Relaxed structures from a DFT study of these cases:
- a layer of atomic N on the Si-terminated NbSi2(10-12) surface; 9.8 N atoms/nm²
- subsurface interstitial N under the Si-terminated NbSi2(10-12) surface
- inward diffusion of N at the Si-terminated NbSi2(10-12) surface
- outward diffusion of N at the Si-terminated NbSi2(10-12) surface
- the transition state for diffusion of N into the Si-terminated NbSi2(10-12) surface

They can include metastable forms, forms that only their symmetry keeps from distorting, and reference structures, such as a clean host or a free molecule. Many lattices were held, and may come from another functional. Learned potentials proposed many of the starting structures, and made any amorphous part.

A slab (10 N, 24 Nb and 52 Si atoms), relaxed in rev-vdW-DF2 with the first 24 atoms held:
86
Lattice="9.6135 0 0 0 10.6258 0 0 0 23.9" pbc="T T F"
Si 1.15 6.619 5.537
Si 5.957 6.619 5.537
Si 3.553 10.208 5.5
Si 8.36 10.208 5.5
Si 2.403 2.51 5.987
Si 7.21 2.51 5.987
Si 3.657 5.579 6.362
Si 8.464 5.579 6.362
Nb 1.202 9.098 6.381
Nb 6.008 9.098 6.381
Nb 0 1.47 6.812
Nb 4.807 1.47 6.812
Nb 1.202 4.468 7.243
Nb 6.008 4.468 7.243
Si 3.657 7.987 7.262
Si 8.464 7.987 7.262
Si 2.403 0.43 7.637
Si 7.21 0.43 7.637
Si 3.553 3.358 8.124
Si 8.36 3.358 8.124
Si 1.15 6.947 8.087
Si 5.957 6.947 8.087
Si 0 9.874 8.573
Si 4.807 9.874 8.573
Si 1.267 2.303 8.908
Si 6.067 2.298 8.93
Nb 3.582 5.837 8.985
Nb 8.395 5.828 8.988
Nb 2.396 8.819 9.418
Nb 7.197 8.822 9.414
Nb 3.612 1.202 9.841
Nb 8.422 1.205 9.831
Si 1.22 4.714 9.82
Si 6.04 4.718 9.829
Si -0.001 7.789 10.223
Si 4.804 7.807 10.221
Si 3.559 3.686 10.649
Si 1.145 0.074 10.715
Si 5.949 0.089 10.717
Si 8.354 3.696 10.679
Si 2.354 6.62 11.161
Si 7.184 6.614 11.157
Nb 1.193 2.558 11.496
Nb 5.989 2.582 11.541
Si 8.466 9.676 11.518
Si 3.655 9.682 11.557
Nb 4.793 5.585 12.002
Nb 9.599 5.58 12.046
Si 3.623 1.481 12.427
Si 8.416 1.473 12.412
Nb 1.197 8.589 12.435
Nb 5.984 8.565 12.448
Si 2.389 4.533 12.686
Si 7.183 4.543 12.837
Si 3.566 7.514 13.246
Si 8.323 7.542 13.212
Si 1.061 0.427 13.338
Si 5.986 0.449 13.278
Si 9.601 3.286 13.59
Si 4.697 3.431 13.644
Nb 8.31 9.999 14.091
Si 5.961 6.452 14.185
Nb 3.685 10.055 14.181
Si 1.122 6.59 14.298
Nb 2.376 2.315 14.64
Nb 7.326 2.349 14.788
Nb 3.283 5.204 14.976
Si 1.674 8.844 14.983
Nb 8.33 5.275 15.155
Si 5.747 8.729 15.153
Si 5.02 1.828 15.516
N 3.618 0.908 15.616
N 8.264 0.894 15.597
Si 3.659 7.683 15.741
N 6.536 5.749 15.759
N 9.561 6.717 15.805
Si 8.687 8.19 15.836
Si 0.272 0.549 15.892
N 1.99 4.113 15.905
N 7.202 8.928 16.025
N 0.319 9.436 15.978
Si 0.571 3.22 16.239
N 8.558 3.677 16.225
Si 5.379 4.52 16.236
N 5.906 2.917 16.515
N 1.188 1.707 16.658

A slab (10 N, 24 Nb and 52 Si atoms), relaxed in rev-vdW-DF2 with the first 24 atoms held:
86
Lattice="9.6135 0 0 0 10.6258 0 0 0 23.9" pbc="T T F"
Si 1.15 6.619 5.537
Si 5.957 6.619 5.537
Si 3.553 10.208 5.5
Si 8.36 10.208 5.5
Si 2.403 2.51 5.987
Si 7.21 2.51 5.987
Si 3.657 5.579 6.362
Si 8.464 5.579 6.362
Nb 1.202 9.098 6.381
Nb 6.008 9.098 6.381
Nb 0 1.47 6.812
Nb 4.807 1.47 6.812
Nb 1.202 4.468 7.243
Nb 6.008 4.468 7.243
Si 3.657 7.987 7.262
Si 8.464 7.987 7.262
Si 2.403 0.43 7.637
Si 7.21 0.43 7.637
Si 3.553 3.358 8.124
Si 8.36 3.358 8.124
Si 1.15 6.947 8.087
Si 5.957 6.947 8.087
Si 0 9.874 8.573
Si 4.807 9.874 8.573
Si 1.26 2.301 8.922
Si 6.059 2.302 8.926
Nb 3.592 5.836 8.982
Nb 8.398 5.83 8.98
Nb 2.397 8.827 9.419
Nb 7.192 8.827 9.416
Nb 8.413 1.194 9.833
Si 1.242 4.709 9.81
Si 6.049 4.722 9.829
Nb 3.613 1.194 9.85
Si 4.815 7.807 10.245
Si 9.605 7.797 10.205
Si 8.341 3.686 10.647
Si 1.14 0.084 10.719
Si 5.95 0.081 10.733
Si 3.552 3.687 10.662
Si 2.387 6.628 11.151
Si 7.195 6.644 11.161
Nb 1.19 2.573 11.539
Nb 5.99 2.568 11.53
Si 3.633 9.682 11.594
Si 8.449 9.669 11.55
Nb 9.601 5.58 11.936
Nb 4.812 5.572 12.004
Si 3.604 1.48 12.441
Si 8.461 1.462 12.409
Nb 1.178 8.564 12.402
Nb 5.985 8.562 12.526
Si 2.382 4.552 12.721
Si 7.245 4.524 12.812
Si 1.09 0.426 13.334
Si 5.95 0.444 13.282
Si 3.541 7.478 13.276
Si 8.385 7.456 13.299
Si 9.56 3.399 13.622
Si 4.759 3.41 13.66
Si 6.154 6.404 14.123
Nb 8.365 9.965 14.139
Si 1.103 6.435 14.172
Nb 3.57 10.031 14.267
Nb 2.406 2.316 14.65
Nb 7.247 2.264 14.577
Nb 3.411 5.207 14.956
Si 1.465 8.695 14.956
Nb 8.574 5.255 15.211
Si 5.87 8.762 15.163
N 3.662 0.973 15.613
N 8.216 1.003 15.623
Si 5.066 1.903 15.646
N 6.671 5.854 15.737
Si 3.394 7.659 15.845
Si 0.207 0.617 15.924
N 7.313 9.118 15.901
N 2.324 4.01 15.977
N 0.261 9.489 15.961
N 4.483 8.953 16.091
Si 5.542 4.615 16.178
Si 8.623 8.152 16.396
Si 0.821 3.435 16.529
N 1.152 1.789 16.617
N 5.99 3.015 16.569
N 9.178 4.468 16.825

A slab (10 N, 24 Nb and 52 Si atoms), relaxed in rev-vdW-DF2 with the first 24 atoms held:
86
Lattice="9.6135 0 0 0 10.6258 0 0 0 23.9" pbc="T T F"
Si 1.15 6.619 5.537
Si 5.957 6.619 5.537
Si 3.553 10.208 5.5
Si 8.36 10.208 5.5
Si 2.403 2.51 5.987
Si 7.21 2.51 5.987
Si 3.657 5.579 6.362
Si 8.464 5.579 6.362
Nb 1.202 9.098 6.381
Nb 6.008 9.098 6.381
Nb 0 1.47 6.812
Nb 4.807 1.47 6.812
Nb 1.202 4.468 7.243
Nb 6.008 4.468 7.243
Si 3.657 7.987 7.262
Si 8.464 7.987 7.262
Si 2.403 0.43 7.637
Si 7.21 0.43 7.637
Si 3.553 3.358 8.124
Si 8.36 3.358 8.124
Si 1.15 6.947 8.087
Si 5.957 6.947 8.087
Si 0 9.874 8.573
Si 4.807 9.874 8.573
Si 1.263 2.299 8.931
Si 6.063 2.303 8.92
Nb 3.591 5.835 8.976
Nb 8.393 5.832 8.984
Nb 2.396 8.824 9.421
Nb 7.194 8.826 9.409
Nb 8.42 1.189 9.825
Si 1.251 4.702 9.805
Si 6.034 4.728 9.833
Nb 3.61 1.207 9.855
Si 4.807 7.802 10.225
Si 9.606 7.813 10.206
Si 8.325 3.692 10.637
Si 1.14 0.077 10.739
Si 5.951 0.073 10.732
Si 3.558 3.697 10.689
Si 2.399 6.619 11.156
Si 7.191 6.633 11.18
Nb 5.971 2.567 11.51
Si 8.446 9.652 11.549
Nb 1.204 2.567 11.563
Si 3.657 9.673 11.568
Nb 9.612 5.628 11.88
Nb 4.823 5.569 12.051
Si 8.465 1.453 12.388
Nb 1.196 8.558 12.438
Nb 5.981 8.554 12.45
Si 3.604 1.472 12.463
Si 2.355 4.586 12.736
Si 7.222 4.527 12.796
Si 5.963 0.42 13.28
Si 3.547 7.45 13.302
Si 1.084 0.422 13.36
Si 9.394 3.624 13.448
Si 8.351 7.444 13.368
Si 4.805 3.389 13.713
Nb 8.306 9.976 14.129
Si 1.074 6.438 14.24
Nb 3.613 9.967 14.15
Si 6.224 6.362 14.291
Nb 7.293 2.325 14.522
Nb 2.453 2.202 14.816
Nb 3.391 5.15 14.994
Si 1.524 8.699 15.029
Si 5.684 8.687 15.122
N 9.206 3.681 15.162
N 3.733 0.901 15.602
N 8.247 0.972 15.551
Si 5.2 1.754 15.645
Si 3.611 7.661 15.797
N 2.249 3.951 15.948
N 6.769 5.602 15.88
N 7.109 9.183 15.912
Si 0.212 0.632 15.954
N 0.227 9.485 15.986
Nb 8.742 5.603 16.063
Si 5.526 4.431 16.224
Si 8.508 8.279 16.26
Si 0.682 3.461 16.56
N 1.136 1.803 16.684
N 5.996 2.861 16.672
N 9.484 4.686 17.468

A slab (10 N, 24 Nb and 52 Si atoms), relaxed in rev-vdW-DF2 with the first 24 atoms held:
86
Lattice="9.6135 0 0 0 10.6258 0 0 0 23.9" pbc="T T F"
Si 1.15 6.619 5.537
Si 5.957 6.619 5.537
Si 3.553 10.208 5.5
Si 8.36 10.208 5.5
Si 2.403 2.51 5.987
Si 7.21 2.51 5.987
Si 3.657 5.579 6.362
Si 8.464 5.579 6.362
Nb 1.202 9.098 6.381
Nb 6.008 9.098 6.381
Nb 0 1.47 6.812
Nb 4.807 1.47 6.812
Nb 1.202 4.468 7.243
Nb 6.008 4.468 7.243
Si 3.657 7.987 7.262
Si 8.464 7.987 7.262
Si 2.403 0.43 7.637
Si 7.21 0.43 7.637
Si 3.553 3.358 8.124
Si 8.36 3.358 8.124
Si 1.15 6.947 8.087
Si 5.957 6.947 8.087
Si 0 9.874 8.573
Si 4.807 9.874 8.573
Si 1.263 2.303 8.95
Si 6.07 2.307 8.908
Nb 3.594 5.833 8.973
Nb 8.394 5.837 8.982
Nb 2.399 8.828 9.416
Nb 7.197 8.823 9.415
Nb 3.613 1.205 9.848
Nb 8.416 1.192 9.811
Si 1.244 4.712 9.819
Si 6.042 4.72 9.84
Si 0.006 7.812 10.213
Si 4.807 7.799 10.223
Si 8.328 3.674 10.646
Si 1.151 0.12 10.713
Si 5.956 0.074 10.712
Si 3.559 3.701 10.667
Si 2.393 6.634 11.126
Si 7.212 6.621 11.186
Nb 5.969 2.54 11.494
Si 8.465 9.674 11.543
Nb 1.158 2.604 11.622
Si 3.657 9.683 11.577
Nb 9.589 5.582 11.943
Nb 4.835 5.586 12.035
Si 8.449 1.452 12.368
Nb 6.029 8.545 12.43
Nb 1.237 8.628 12.404
Si 3.578 1.476 12.46
Si 7.241 4.433 12.774
Si 2.433 4.501 12.785
Si 5.913 0.393 13.262
Si 3.56 7.5 13.282
Si 8.468 7.544 13.255
Si 1.074 0.464 13.364
Si 4.82 3.399 13.703
Si 9.426 3.661 13.793
Si 1.35 6.451 13.819
Nb 8.321 9.995 14.141
Nb 3.55 10.015 14.222
Si 5.845 6.511 14.358
Nb 7.203 2.225 14.454
Nb 2.429 2.32 14.755
Nb 3.456 5.289 15
Si 5.744 8.85 15.037
Si 1.477 8.566 15.121
N 8.262 1.03 15.541
N 6.984 5.647 15.498
N 1.12 6.814 15.533
N 3.685 0.91 15.624
Si 5.114 1.816 15.677
Si 5.765 4.394 15.834
Nb 8.969 5.704 15.829
Si 0.235 0.638 15.897
Si 3.844 7.715 15.85
N 7.118 9.266 15.93
N 0.207 9.48 15.998
N 2.524 3.933 16.125
Si 8.455 8.29 16.271
N 1.16 1.792 16.655
N 5.961 2.926 16.675
Si 1.023 3.461 16.764
N 9.417 4.516 17.19

A slab (10 N, 24 Nb and 52 Si atoms), relaxed in rev-vdW-DF2 with the first 24 atoms held:
86
Lattice="9.6135 0 0 0 10.6258 0 0 0 23.9" pbc="T T F"
Si 1.15 6.619 5.537
Si 5.957 6.619 5.537
Si 3.553 10.208 5.5
Si 8.36 10.208 5.5
Si 2.403 2.51 5.987
Si 7.21 2.51 5.987
Si 3.657 5.579 6.362
Si 8.464 5.579 6.362
Nb 1.202 9.098 6.381
Nb 6.008 9.098 6.381
Nb 0 1.47 6.812
Nb 4.807 1.47 6.812
Nb 1.202 4.468 7.243
Nb 6.008 4.468 7.243
Si 3.657 7.987 7.262
Si 8.464 7.987 7.262
Si 2.403 0.43 7.637
Si 7.21 0.43 7.637
Si 3.553 3.358 8.124
Si 8.36 3.358 8.124
Si 1.15 6.947 8.087
Si 5.957 6.947 8.087
Si 0 9.874 8.573
Si 4.807 9.874 8.573
Si 1.262 2.306 8.92
Si 6.06 2.306 8.918
Nb 3.591 5.836 8.986
Nb 8.395 5.835 8.985
Nb 2.398 8.829 9.416
Nb 7.194 8.827 9.42
Nb 3.614 1.196 9.844
Nb 8.412 1.196 9.837
Si 1.235 4.715 9.817
Si 6.054 4.719 9.825
Si 4.812 7.813 10.241
Si 9.604 7.797 10.201
Si 8.353 3.691 10.646
Si 1.14 0.091 10.716
Si 5.95 0.081 10.734
Si 3.539 3.687 10.655
Si 2.392 6.62 11.149
Si 7.18 6.648 11.168
Nb 1.177 2.577 11.542
Nb 6.008 2.572 11.515
Si 8.451 9.664 11.55
Si 3.628 9.675 11.594
Nb 4.813 5.573 11.967
Nb 9.597 5.593 11.961
Si 3.596 1.468 12.425
Si 8.453 1.456 12.415
Nb 1.198 8.56 12.373
Nb 5.966 8.553 12.537
Si 2.381 4.537 12.746
Si 7.251 4.533 12.827
Si 1.082 0.418 13.338
Si 5.952 0.467 13.271
Si 3.558 7.47 13.27
Si 8.412 7.472 13.341
Si 4.736 3.394 13.563
Si 9.564 3.397 13.658
Si 1.229 6.427 14.117
Si 6.18 6.36 14.132
Nb 8.344 9.945 14.142
Nb 3.572 10.062 14.264
Nb 2.408 2.298 14.604
Nb 7.244 2.294 14.62
Si 1.45 8.751 14.892
Nb 3.486 5.213 14.992
Si 5.833 8.752 15.163
Nb 8.768 5.23 15.307
N 3.727 1.002 15.589
N 8.194 0.99 15.622
Si 4.982 2.119 15.629
N 5.365 5.806 15.614
Si 0.179 0.574 15.933
Si 3.298 7.717 15.866
N 7.273 9.054 15.93
N 0.202 9.418 15.935
Si 8.579 7.981 16.043
N 2.569 3.918 16.098
N 4.45 8.948 16.089
Si 6.496 4.657 16.249
N 1.166 1.746 16.57
N 5.988 3.075 16.592
Si 1.027 3.421 16.604
N 9.45 4.531 16.925

A slab (10 N, 24 Nb and 52 Si atoms), relaxed in rev-vdW-DF2 with the first 24 atoms held:
86
Lattice="9.6135 0 0 0 10.6258 0 0 0 23.9" pbc="T T F"
Si 1.15 6.619 5.537
Si 5.957 6.619 5.537
Si 3.553 10.208 5.5
Si 8.36 10.208 5.5
Si 2.403 2.51 5.987
Si 7.21 2.51 5.987
Si 3.657 5.579 6.362
Si 8.464 5.579 6.362
Nb 1.202 9.098 6.381
Nb 6.008 9.098 6.381
Nb 0 1.47 6.812
Nb 4.807 1.47 6.812
Nb 1.202 4.468 7.243
Nb 6.008 4.468 7.243
Si 3.657 7.987 7.262
Si 8.464 7.987 7.262
Si 2.403 0.43 7.637
Si 7.21 0.43 7.637
Si 3.553 3.358 8.124
Si 8.36 3.358 8.124
Si 1.15 6.947 8.087
Si 5.957 6.947 8.087
Si 0 9.874 8.573
Si 4.807 9.874 8.573
Si 1.263 2.302 8.914
Si 6.064 2.303 8.932
Nb 3.592 5.835 8.985
Nb 8.398 5.829 8.996
Nb 2.389 8.824 9.41
Nb 7.189 8.829 9.412
Nb 3.611 1.196 9.846
Nb 8.418 1.2 9.831
Si 1.239 4.712 9.815
Si 6.052 4.722 9.832
Si 4.805 7.809 10.226
Si 9.597 7.795 10.203
Si 1.141 0.083 10.71
Si 5.942 0.09 10.727
Si 3.562 3.682 10.651
Si 8.355 3.677 10.67
Si 2.369 6.632 11.145
Si 7.189 6.648 11.185
Nb 1.197 2.569 11.503
Si 8.441 9.667 11.53
Nb 6.005 2.585 11.553
Si 3.627 9.676 11.572
Nb 4.808 5.589 11.981
Nb 9.597 5.562 11.981
Si 3.633 1.461 12.436
Si 8.435 1.461 12.418
Nb 1.167 8.566 12.395
Nb 5.963 8.588 12.467
Si 2.421 4.546 12.709
Si 7.229 4.57 12.858
Si 1.091 0.408 13.328
Si 5.958 0.464 13.312
Si 3.533 7.465 13.258
Si 8.374 7.496 13.307
Si 9.597 3.338 13.624
Si 4.781 3.415 13.657
Si 1.11 6.376 14.143
Nb 8.331 9.999 14.107
Si 6.003 6.439 14.172
Nb 3.544 9.976 14.226
Nb 2.415 2.333 14.613
Nb 7.372 2.422 14.797
Nb 3.474 5.195 14.967
Si 1.431 8.589 14.963
Si 5.826 8.72 15.12
Nb 8.27 5.596 15.397
N 8.37 0.986 15.538
N 3.598 0.919 15.592
Si 5.063 1.725 15.561
Si 0.353 0.563 15.858
N 2.172 4.098 15.924
Si 3.387 7.627 15.861
N 7.186 9.314 15.902
Si 5.801 4.47 15.975
N 0.24 9.413 16.008
N 8.689 3.776 16.076
N 4.444 8.947 16.057
Si 0.685 3.283 16.23
Si 8.476 8.368 16.312
N 5.945 2.821 16.525
N 1.236 1.737 16.645
N 8.498 6.803 16.841

A slab (10 N, 24 Nb and 52 Si atoms), relaxed in rev-vdW-DF2 with the first 24 atoms held:
86
Lattice="9.6135 0 0 0 10.6258 0 0 0 23.9" pbc="T T F"
Si 1.15 6.619 5.537
Si 5.957 6.619 5.537
Si 3.553 10.208 5.5
Si 8.36 10.208 5.5
Si 2.403 2.51 5.987
Si 7.21 2.51 5.987
Si 3.657 5.579 6.362
Si 8.464 5.579 6.362
Nb 1.202 9.098 6.381
Nb 6.008 9.098 6.381
Nb 0 1.47 6.812
Nb 4.807 1.47 6.812
Nb 1.202 4.468 7.243
Nb 6.008 4.468 7.243
Si 3.657 7.987 7.262
Si 8.464 7.987 7.262
Si 2.403 0.43 7.637
Si 7.21 0.43 7.637
Si 3.553 3.358 8.124
Si 8.36 3.358 8.124
Si 1.15 6.947 8.087
Si 5.957 6.947 8.087
Si 0 9.874 8.573
Si 4.807 9.874 8.573
Si 1.255 2.307 8.928
Si 6.06 2.305 8.93
Nb 3.599 5.838 8.984
Nb 8.403 5.832 8.985
Nb 2.386 8.828 9.404
Nb 7.194 8.822 9.413
Nb 3.606 1.209 9.822
Nb 8.41 1.199 9.84
Si 1.243 4.725 9.824
Si 6.06 4.72 9.833
Si 0.002 7.799 10.21
Si 4.816 7.797 10.235
Si 8.36 3.694 10.649
Si 1.139 0.098 10.717
Si 5.946 0.083 10.712
Si 3.541 3.696 10.67
Si 2.409 6.629 11.162
Si 7.214 6.635 11.165
Si 3.638 9.687 11.517
Nb 1.177 2.604 11.556
Nb 5.985 2.568 11.575
Si 8.444 9.653 11.552
Nb 0.027 5.581 12.002
Nb 4.821 5.582 12.004
Si 8.425 1.422 12.406
Si 3.558 1.502 12.395
Nb 1.206 8.552 12.406
Nb 5.988 8.533 12.487
Si 7.278 4.449 12.81
Si 2.449 4.602 12.769
Si 1.037 0.403 13.31
Si 5.859 0.399 13.268
Si 3.586 7.514 13.25
Si 8.45 7.474 13.276
Si 4.762 3.445 13.688
Si 9.464 3.372 13.652
Si 6.298 6.277 14.058
Nb 3.473 10.084 14.078
Nb 8.268 9.91 14.169
Si 1.216 6.4 14.327
Nb 7.169 2.185 14.575
Nb 2.332 2.463 14.613
Nb 3.661 5.373 15.096
Si 1.588 8.665 15.057
Nb 8.526 5.249 15.182
Si 5.661 8.392 15.246
N 3.518 1.151 15.301
N 8.191 0.878 15.589
Si 5.092 0.804 15.829
Si 0.187 0.557 15.911
N 4.379 7.171 15.857
N 7.186 8.826 15.87
N 0.177 9.369 15.9
N 2.333 4.109 15.95
Si 8.595 7.904 15.957
N 4.717 9.709 15.994
Si 5.703 3.808 16.053
N 1.078 1.857 16.494
N 5.858 2.151 16.507
Si 0.81 3.533 16.521
Si 3.47 8.514 16.671
N 9.073 4.46 16.838

A slab (10 N, 24 Nb and 52 Si atoms), relaxed in rev-vdW-DF2 with the first 24 atoms held:
86
Lattice="9.6135 0 0 0 10.6258 0 0 0 23.9" pbc="T T F"
Si 1.15 6.619 5.537
Si 5.957 6.619 5.537
Si 3.553 10.208 5.5
Si 8.36 10.208 5.5
Si 2.403 2.51 5.987
Si 7.21 2.51 5.987
Si 3.657 5.579 6.362
Si 8.464 5.579 6.362
Nb 1.202 9.098 6.381
Nb 6.008 9.098 6.381
Nb 0 1.47 6.812
Nb 4.807 1.47 6.812
Nb 1.202 4.468 7.243
Nb 6.008 4.468 7.243
Si 3.657 7.987 7.262
Si 8.464 7.987 7.262
Si 2.403 0.43 7.637
Si 7.21 0.43 7.637
Si 3.553 3.358 8.124
Si 8.36 3.358 8.124
Si 1.15 6.947 8.087
Si 5.957 6.947 8.087
Si 0 9.874 8.573
Si 4.807 9.874 8.573
Si 1.262 2.306 8.922
Si 6.064 2.306 8.918
Nb 3.594 5.835 8.982
Nb 8.394 5.839 8.987
Nb 2.399 8.823 9.417
Nb 7.194 8.825 9.42
Nb 3.61 1.195 9.849
Nb 8.419 1.196 9.821
Si 1.241 4.717 9.817
Si 6.054 4.725 9.827
Si 4.815 7.807 10.244
Si 9.608 7.798 10.203
Si 8.35 3.693 10.644
Si 1.14 0.086 10.716
Si 5.945 0.077 10.733
Si 3.546 3.693 10.651
Si 2.395 6.623 11.155
Si 7.192 6.652 11.192
Nb 1.177 2.582 11.538
Nb 6.004 2.571 11.518
Si 8.446 9.672 11.541
Si 3.627 9.675 11.594
Nb 4.821 5.571 11.985
Nb 9.595 5.6 11.955
Si 3.577 1.474 12.432
Si 8.456 1.466 12.383
Nb 1.188 8.558 12.393
Nb 5.961 8.549 12.548
Si 2.391 4.544 12.731
Si 7.251 4.541 12.829
Si 1.073 0.439 13.328
Si 5.927 0.445 13.262
Si 3.568 7.469 13.276
Si 8.423 7.496 13.357
Si 4.738 3.366 13.583
Si 9.529 3.447 13.651
Si 1.263 6.307 14.145
Nb 8.326 10.018 14.111
Si 6.163 6.316 14.221
Nb 3.542 10.045 14.27
Nb 7.212 2.279 14.526
Nb 2.369 2.369 14.646
Si 1.408 8.703 14.911
Nb 3.552 5.206 14.979
Si 5.81 8.763 15.169
Nb 8.611 5.518 15.257
N 3.626 0.975 15.606
N 8.226 1.054 15.562
Si 4.966 1.991 15.619
Si 0.237 0.705 15.833
N 5.432 5.732 15.753
Si 3.287 7.694 15.849
N 7.205 9.26 15.938
N 2.369 4.083 15.965
N 0.235 9.527 15.981
N 4.425 8.929 16.106
Si 0.688 3.657 16.275
Si 6.501 4.44 16.258
Si 8.548 8.362 16.256
N 1.097 1.966 16.496
N 5.911 2.918 16.658
N 8.7 6.774 16.689

A slab (10 N, 24 Nb and 52 Si atoms), relaxed in rev-vdW-DF2 with the first 24 atoms held:
86
Lattice="9.6135 0 0 0 10.6258 0 0 0 23.9" pbc="T T F"
Si 1.15 6.619 5.537
Si 5.957 6.619 5.537
Si 3.553 10.208 5.5
Si 8.36 10.208 5.5
Si 2.403 2.51 5.987
Si 7.21 2.51 5.987
Si 3.657 5.579 6.362
Si 8.464 5.579 6.362
Nb 1.202 9.098 6.381
Nb 6.008 9.098 6.381
Nb 0 1.47 6.812
Nb 4.807 1.47 6.812
Nb 1.202 4.468 7.243
Nb 6.008 4.468 7.243
Si 3.657 7.987 7.262
Si 8.464 7.987 7.262
Si 2.403 0.43 7.637
Si 7.21 0.43 7.637
Si 3.553 3.358 8.124
Si 8.36 3.358 8.124
Si 1.15 6.947 8.087
Si 5.957 6.947 8.087
Si 0 9.874 8.573
Si 4.807 9.874 8.573
Si 1.263 2.305 8.93
Si 6.062 2.305 8.92
Nb 3.59 5.839 8.986
Nb 8.392 5.835 8.982
Nb 2.397 8.826 9.415
Nb 7.194 8.827 9.409
Nb 8.418 1.197 9.814
Si 1.248 4.713 9.821
Si 6.041 4.728 9.822
Nb 3.609 1.199 9.86
Si 4.813 7.805 10.242
Si 9.606 7.802 10.199
Si 8.352 3.695 10.65
Si 1.146 0.094 10.723
Si 5.947 0.073 10.729
Si 3.545 3.694 10.671
Si 2.405 6.625 11.169
Si 7.193 6.646 11.171
Nb 5.998 2.567 11.515
Si 8.46 9.672 11.538
Nb 1.204 2.591 11.576
Si 3.632 9.683 11.587
Nb 9.611 5.608 11.949
Nb 4.813 5.563 12.011
Si 8.465 1.458 12.354
Nb 1.196 8.556 12.39
Si 3.598 1.493 12.468
Nb 5.977 8.563 12.496
Si 2.407 4.596 12.779
Si 7.213 4.554 12.765
Si 5.902 0.423 13.245
Si 1.127 0.414 13.344
Si 3.572 7.456 13.304
Si 8.392 7.493 13.301
Si 9.531 3.468 13.609
Si 4.811 3.411 13.672
Nb 8.338 9.988 14.122
Si 6.114 6.299 14.218
Si 1.177 6.359 14.23
Nb 3.591 9.987 14.233
Nb 7.239 2.206 14.443
Nb 2.414 2.34 14.753
Nb 8.462 5.386 14.887
Si 1.467 8.705 14.935
Nb 3.514 5.174 15.034
Si 5.862 8.692 15.137
N 8.152 0.967 15.587
N 3.679 1.058 15.595
Si 5.087 1.997 15.662
N 6.354 5.598 15.842
Si 0.146 0.617 15.905
N 2.114 4.151 15.937
Si 3.376 7.672 15.858
N 7.302 9.074 15.874
N 0.243 9.476 15.952
N 4.48 8.971 16.063
Si 0.467 3.591 16.241
Si 8.62 8.064 16.211
N 0.988 1.956 16.443
Si 6.91 4.165 16.601
N 5.993 2.802 16.825
N 8.616 4.279 16.823

A slab (10 N, 24 Nb and 52 Si atoms), relaxed in rev-vdW-DF2 with the first 24 atoms held:
86
Lattice="9.6135 0 0 0 10.6258 0 0 0 23.9" pbc="T T F"
Si 1.15 6.619 5.537
Si 5.957 6.619 5.537
Si 3.553 10.208 5.5
Si 8.36 10.208 5.5
Si 2.403 2.51 5.987
Si 7.21 2.51 5.987
Si 3.657 5.579 6.362
Si 8.464 5.579 6.362
Nb 1.202 9.098 6.381
Nb 6.008 9.098 6.381
Nb 0 1.47 6.812
Nb 4.807 1.47 6.812
Nb 1.202 4.468 7.243
Nb 6.008 4.468 7.243
Si 3.657 7.987 7.262
Si 8.464 7.987 7.262
Si 2.403 0.43 7.637
Si 7.21 0.43 7.637
Si 3.553 3.358 8.124
Si 8.36 3.358 8.124
Si 1.15 6.947 8.087
Si 5.957 6.947 8.087
Si 0 9.874 8.573
Si 4.807 9.874 8.573
Si 1.262 2.306 8.914
Si 6.065 2.303 8.912
Nb 3.589 5.837 8.994
Nb 8.391 5.838 8.985
Nb 2.397 8.824 9.415
Nb 7.197 8.823 9.416
Nb 3.611 1.194 9.849
Nb 8.415 1.197 9.824
Si 1.228 4.725 9.819
Si 6.047 4.721 9.821
Si 0.001 7.793 10.205
Si 4.813 7.81 10.244
Si 1.14 0.082 10.721
Si 5.948 0.073 10.722
Si 3.54 3.691 10.662
Si 8.355 3.695 10.656
Si 2.384 6.619 11.191
Si 7.189 6.643 11.176
Nb 1.179 2.58 11.521
Nb 5.99 2.564 11.505
Si 8.459 9.662 11.535
Si 3.629 9.674 11.591
Nb 4.817 5.579 11.981
Nb 9.593 5.587 12.023
Si 3.59 1.489 12.435
Si 8.434 1.454 12.387
Nb 1.19 8.566 12.41
Nb 5.971 8.561 12.55
Si 2.388 4.545 12.738
Si 7.181 4.51 12.782
Si 5.962 0.456 13.234
Si 1.078 0.464 13.32
Si 3.615 7.513 13.276
Si 8.355 7.501 13.281
Si 9.572 3.331 13.63
Si 4.709 3.393 13.577
Nb 8.346 9.986 14.113
Si 6.178 6.287 14.227
Si 1.226 6.51 14.337
Nb 3.665 10.099 14.281
Nb 7.194 2.289 14.564
Nb 2.378 2.379 14.675
Nb 8.56 5.177 14.933
Si 1.572 8.916 14.869
Nb 3.473 5.253 14.997
Si 5.979 8.659 15.216
N 3.626 1.005 15.638
N 8.16 0.966 15.567
Si 4.952 2.045 15.617
N 5.352 5.761 15.737
N 0.07 6.691 15.848
Si 3.377 7.777 15.834
Si 0.171 0.693 15.906
Si 8.841 8.157 15.89
N 0.322 9.56 15.942
N 2.258 4.115 15.952
N 7.363 8.846 16.135
N 4.561 8.986 16.056
Si 6.492 4.532 16.247
Si 0.612 3.589 16.306
N 1.08 1.927 16.531
N 5.933 2.978 16.617
